[DFT (PBEsol)] Ir₄V₂Ti₂ScY [C222, No. 21], (001) in-plane biaxial strain of -1.5%: density of states within about 0.2 eV of the Fermi level = 0.707 states/eV per atom, energy relative to the unstrained cell = 6.222 meV/atom, mean in-plane stress, positive in tension = -3.845 GPa